Calculated properties

Lu3O4Cl [P4/mmm] by r²SCAN → formation energy -3.45 eV/atom